First-principles data

Formula & Case & Functional & Remark & ⁶⁷Zn quadrupolar coupling constant C_Q [MHz] \\
\hline
reduced-density amorphous InGaZnO4 (ρ = 5.24 g cm⁻³) & Zn atom (bonded to 4 O; 3.29 Å from the defect) at an O vacancy (charge 0; the missing O was bonded to 2 Ga and 2 Zn; nearest metals Ga at 1.5 Å, Ga at 1.6 Å, Zn at 2.5 Å, Zn at 3.3 Å and Zn at 3.6 Å) & LAK on r²SCAN geometries & such values missed their lab check; a learned potential made the glass & 41.9 \\